Simulation summary

At the r2SCAN+rVV10 level, Ag(001) on BaO(001) (rock salt structure) shows a vertical distance across the interface of 2.82 angstrom.
At the HSE06 with r2SCAN's spin-orbit shift level, In2Se3-oct/MoS2 bilayer shows a theoretical bandgap of MoS2 of 2.074 eV and a theoretical bandgap of In2Se3-oct of 1.504 eV.
At the r2SCAN+rVV10 level, the hexagonal MoC(10-10)/tetragonal TeO2(101) interface shows a shortest film–substrate distance of 1.29 angstrom and an interface dipole potential step ΔV of 0.39 eV.
According to r2SCAN+rVV10 with HSE06 band edges, B2 NdHg(100) on a tetragonal CaO2(001) substrate (remark: this method failed a lab check: a barrier's change between two metals on one substrate; 4f levels left out) has an electron barrier height of 1.21 eV and a hole barrier height of 3.90 eV.
At the r2SCAN+rVV10 with HSE06 band edges level, orthorhombic TlAgTe(100) deposited on orthorhombic PdF4(010) shows a barrier height for holes going from TlAgTe to PdF4 of 2.25 eV and a barrier height for electrons going from PdF4 to TlAgTe of 0.18 eV.
According to DFT-r2SCAN, the interface of Ge on Si(110) has a barrier height for holes going from Ge to Si of 0.85 eV and a barrier height for electrons going from Si to Ge of 0.03 eV.
According to r2SCAN+rVV10, a Mg(0001) coating on RuO2(110) has a vertical distance across the interface of 0.86 angstrom.
At the a dielectric-dependent hybrid with spin–orbit coupling level, Ca0.5Pb0.5Sn0.75Ti0.25O3/KNbO3 on Ca0.5Pb0.5Sn0.75Ti0.25O3(001) (remark: this method failed a lab check: barrier for electrons) shows a barrier height for electrons going from Ca0.5Pb0.5Sn0.75Ti0.25O3 to KNbO3 of -1.578 eV.
According to r2SCAN with HSE06 band edges, the PtSi/Si(110) interface, with S segregated at the interface (remark: this method failed its lab check) has an electron barrier height of 0.28 eV and a hole barrier height of 0.84 eV.
At the r2SCAN+rVV10 level, a Ni(001) coating on ZnO(11−20) shows a vertical distance across the interface of 1.77 angstrom.
According to r2SCAN+rVV10, the orthorhombic BaPd(010)/tetragonal Bi2O2Se(101) interface (remark: this method failed a lab check: work of separation) has a work of separation W_sep of 1.23 J/m².
At the r2SCAN+rVV10 level, Pm-3m MgAu(100) on Pnma BaBr2(100) (remark: this method failed a lab check: work of separation) shows a work of separation W_sep of 0.50 J/m².
At the r2SCAN+rVV10 level, the Td-WTe2–monolayer GeSe interface shows a work per unit area to rigidly separate the interface of 0.324 J/m², an out-of-plane spacing between the 2D layer and the electrode of 3.309 angstrom, a contact work function of 4.635 eV and a ΔE_vac on adding the sheet of 0.092 eV.
At the DFT-r2SCAN level, the a-Al2O3/crystalline NbRu interface (remark: a learned potential made the glass; this method failed its lab check) shows an effective metal work function of 4.424 eV.
According to DFT-HSE06, Sb2Se3 (Pnma) has a theoretical band gap with SOC of 1.34 eV. Measurements on it find a band gap of 1.2 eV (orthorhombic, 0 K, approximate).
At the DFT-r2SCAN level, the a-HfO2/CdPt interface (remark: a learned potential made the glass; this method failed a lab check: effective work function on HfO₂) shows an effective metal work function of 4.223 eV.
According to DFT-r2SCAN, the a-ZrO2/crystalline NbTi interface (remark: a learned potential made the glass) has a vacuum work function of the electrode cleaved from the insulator of 4.185 eV and an unrelaxed Wad of 4.185 J/m².
According to r2SCAN+rVV10 with HSE06 band edges, Ccce AuSn4(001) on P-6c2 BaTiSi3O9(0001) (remark: this method failed a lab check: a barrier's change between two metals on one substrate) has an electron barrier height of 1.32 eV and a hole barrier height of 3.75 eV.
According to r2SCAN+rVV10, the rhombohedral Ni3S2(10-11)/anti-K2NiF4-type Ca4P2O(001) interface has a shortest film–substrate distance of 2.22 angstrom and an interface dipole potential step ΔV of 1.48 eV.
At the a dielectric-dependent hybrid with spin–orbit coupling level, a β-(AlxGa1−x)2O3 (x = 0.125)/β-Al0.25In0.25Ga1.5O3 heterostructure, strained to β-Ga2O3 (−201) (remark: this method failed a lab check: barrier for holes) shows a barrier height for holes going from β-Al0.25Ga1.75O3 to β-Al0.25In0.25Ga1.5O3 of -0.104 eV.
At the r2SCAN+rVV10 with HSE06 band edges level, cubic BeS(110) deposited on α-CaF2(111) shows a barrier height for holes going from BeS to CaF2 of 4.60 eV and a barrier height for electrons going from CaF2 to BeS of -0.82 eV.
According to r2SCAN+rVV10, the trigonal PtSe2(0001)/cubic YZn(111) interface has a work of separation W_sep of 3.83 J/m², a shortest film–substrate distance of 2.45 angstrom and a Φ(PtSe2) − Φ(YZn) of 2.41 eV.
According to r2SCAN with HSE06 band edges, the Rh2Si/Si(110) interface, with S segregated at the interface (remark: this method failed its lab check) has an electron barrier height of 0.41 eV and a hole barrier height of 0.71 eV.
According to r2SCAN+rVV10 with HSE06 band edges, tetragonal AlGaAs2(100) [zincblende (110)] deposited on monoclinic Pb2O3(100) has a barrier height for holes going from AlGaAs2 to Pb2O3 of 1.63 eV and a barrier height for electrons going from Pb2O3 to AlGaAs2 of 1.39 eV.
At the r2SCAN+rVV10 level, the full-Heusler Co2FeAl(110)/cubic La2Hf2O7(110) interface shows a shortest film–substrate distance of 1.91 angstrom and an interface dipole potential step ΔV of 1.53 eV.
According to HSE06 with spin–orbit coupling, a GaAs1−xPx (x = 0.1875)/GaAs1−xPx (x = 0.5625) heterostructure, strained to GaAs0.8125P0.1875 (001) has a barrier height for electrons going from GaAs0.8125P0.1875 to GaAs0.4375P0.5625 of 0.144 eV, a barrier height for holes going from GaAs0.8125P0.1875 to GaAs0.4375P0.5625 of 0.124 eV, a theoretical bandgap of GaAs0.8125P0.1875 of 1.554 eV and a theoretical bandgap of GaAs0.4375P0.5625 of 1.822 eV.
At the r2SCAN+rVV10 level, the hexagonal InN(10-10)/monoclinic AlGa3N4(010) [wurtzite (11-20)] interface shows a work of separation W_sep of 2.10 J/m², a shortest film–substrate distance of 1.54 angstrom and an interface dipole potential step ΔV of 0.03 eV.
According to r2SCAN+rVV10, the fcc Cu(100)/orthorhombic La3TaO7(100) interface (remark: this method failed a lab check: work of separation) has a work of separation W_sep of 0.72 J/m².
At the r2SCAN+rVV10 with HSE06 band edges level, F-43m YNiSb(110) on Pnma LaGaO3(001) shows a barrier height for holes going from YNiSb to LaGaO3 of 3.70 eV and a barrier height for electrons going from LaGaO3 to YNiSb of -1.40 eV.
According to r2SCAN+rVV10 with HSE06 band edges, cubic GaAs(110) deposited on tetragonal CuGaSe2(110) has a barrier height for holes going from GaAs to CuGaSe2 of 0.35 eV.
According to DFT-HSE06, the GaP/Si(001) heterojunction with O incorporated interstitially at the interface (1.69×10¹⁴ per cm²) has a solute segregation energy ΔE_seg referenced to a bulk-like site in Si of -0.20 eV, a segregation energy E_seg from the GaP interior of -1.59 eV, an impurity energy in bulk GaP relative to bulk silicon of 1.39 eV and a band offset shift (GaP − Si) of 0.06 eV.
At the r2SCAN+rVV10 with HSE06 band edges level, cubic AgSbF6(110) deposited on tetragonal AlGaAs2(112) [zincblende (110)] shows a barrier height for holes going from AgSbF6 to AlGaAs2 of -2.61 eV and a barrier height for electrons going from AlGaAs2 to AgSbF6 of -1.02 eV.